Calculations on Li₃PSe₃Te (Cm) with MVS yield a hole effective mass (harmonic mean over directions) of 1.196 mₑ.
Calculations on K₂PdSe₂ (Cmc2₁) with r²SCAN (remark: doubtful) yield a hole effective mass (harmonic mean over directions) of 1.608 mₑ.